{"compound": "tetragonal Co4Zn5", "space_group": "I4/mmm", "method": "DFT (r2SCAN)", "maximum local moment m_max [μ_B]": 1.89, "saturation magnetization [T]": 0.00, "magnitude of the spin polarisation P at the Fermi energy [%]": 0.00, "energy change from FM to the most stable non-FM ordering [meV per magnetic atom]": -39}
{"compound": "trigonal Bi3GaSe6", "space_group": "P3m1", "method": "r2SCAN+rVV10", "calculated band gap [eV]": 0.51}
{"compound": "monoclinic Y2CoTi2N5", "space_group": "C2/m", "method": "DFT (r2SCAN)", "E_form [eV atom⁻¹]": -1.55}
{"compound": "WTeO6", "space_group": "Imma", "method": "DFT (r2SCAN)", "bulk modulus [GPa]": 134}
{"compound": "orthorhombic HfZn3", "space_group": "Cmcm", "method": "DFT (r2SCAN)", "E_form [eV atom⁻¹]": -0.24}
{"compound": "α-lanthanum", "method": "DFT (r2SCAN)", "modulus of rigidity (G) [GPa]": 12, "Young modulus [GPa]": 31, "experiment": "shear modulus 14.91 GPa (A3 (hexagonal)), Young's modulus 37.9 GPa"}
{"compound": "orthorhombic germanium dioxide", "space_group": "Pnma", "method": "DFT (r2SCAN)", "E_form [eV atom⁻¹]": -1.70, "experiment": "GeO2 (phase not stated): formation enthalpy -580 kJ/mol (298 K)"}
{"compound": "rhombohedral Zr4Ta2Mn7", "space_group": "R-3m", "method": "DFT (r2SCAN)", "remark": "the magnetic order is undecided", "net magnetization [μB/atom]": 0.21}
{"compound": "AlOF", "space_group": "Pmn21", "method": "DFT (r2SCAN)", "bulk modulus [GPa]": 155}
{"compound": "LiYZrON2", "space_group": "Imm2", "method": "hybrid DFT (HSE06)", "calculated band gap [eV]": 2.69}
{"compound": "MgReO3", "space_group": "P-1", "method": "hybrid DFT (HSE06)", "E_form [eV atom⁻¹]": -1.96}
{"compound": "monoclinic Sm4Lu2O9", "space_group": "C2/m", "method": "r2SCANh", "crystal density [g/cm³]": 8.50, "formation energy with respect to competing phases [meV atom⁻¹]": 14}